Computed values

Crystal, Case, Theory, Shortest Ta–O bond distance to the ligand [Å], Longest bond length from Ta to the ligand's O [Å], Shortest distance from Ta to a coordinated hydroxide oxygen [Å], Maximum Ta–OH bond distance [Å], Ta–OH₂ distance [Å]
aqueous [Ta(SO3)(OH)3(H2O)], "distorted octahedral, singlet, ligand bound by 2 O; ligand, in any protonation state: sulfite", B3LYP-D4/C-PCM with no outer waters, 2.052, 2.105, 1.896, 1.917, 2.296